Crystal	Symmetry	System	Method	Work function [eV]
NbCo	Pnma	(010) surface, 5.9 Å film	mBEEF	4.5